Calculations on a neutral In vacancy (site 4 of 4) in In4GaAl2N7 (Cm) (28-atom cell, from the pure elements) with LDA (remark: doubtful: it includes the strain energy of another functional's geometry) yield a defect formation energy of 6.53 eV. With PET-OMat-S (machine-learned potential), we obtain for HfAuN (Pmmn, #59) (remark: doubtful) a shear modulus (Hill average) of 35.14 GPa, a Young's modulus (Hill average) of 96.45 GPa, a Poisson's ratio (Hill average) of 0.372, a longitudinal speed of sound in a polycrystal of 3.631 km/s, a transverse speed of sound in a polycrystal of 1.637 km/s and an elastic Debye temperature of 216.2 K. With r²SCAN, we obtain for the v_Zn⁰ defect (site 2 of 6) in MgZn₆Se₅Te₂ (R3m, #160) (42-atom cell, μi = μi(pure element)) a defect formation energy of 2.10 eV. With SevenNet-0 (machine-learned potential), we obtain for the (110) facet of Co₄Ga₃Al (P4/mmm, #123) (film thickness 10.0 Å) a surface energy of 1.54 J/m2.